First-principles data

* Nb3Ga2(100) surface (P4/mbm), terminated by half a layer of Nb over Ga: r2SCAN E_vac − E_F 4.0 eV
* Zr2FeNiIr2Al2(101) surface (P-4m2), terminated by 2 Zr over 2 Ir: r2SCAN E_vac − E_F 2.7 eV